Computed values

a-HfO2 with OH coverage of 6.7 nm⁻², surface O atom (bonded to 2 Hf, and to Ga of the adsorbate; 1.7 Å below the adsorbate-free surface's top heavy atom) beside intact adsorbed GaCl3, surface concentration Γ = 0.84 nm⁻²; r2SCAN+rVV10 (remark: one small patch, and a learned potential made the glass; a bond of the surface opens); shortest bond length O-Hf 2.11 Å; longest bond length O-Hf 2.18 Å; bond length O-Ga (to the adsorbate) 1.84 Å